Calculated properties

crystal & system & theory & remark & mean interatomic distance of bonded Ir–O pairs linking added atoms and substrate [Å] \\
\hline
O/fcc Ir(111) (ordered, one O atom per 1×1 cell) & (1×1) surface cell & r2SCAN & the layer's order was imposed & 2.00 \\